Calculated properties

Calculations on the reaction O-Hf(C5H5)(NMe2)2* + H → O-Hf(C5H5)(NMe2)* + HNMe2 (ligand's removal by a hydrogen atom; following O-H* + HfCp(NMe2)3 → O-Hf(C5H5)(NMe2)2* + HNMe2; the grafted Hf is bonded to one O of the surface) on α-cristobalite SiO$_{2}$(101) terminated by 4.9 non-geminal single silanol groups per nm² (1.63 nm² simulation cell) with HSE06-D3(BJ)//r²SCAN+rVV10 (remark: not checked against measurements; the surface has already gained unpaired spins) yield an activation energy from the adsorbed state of 0.19 eV.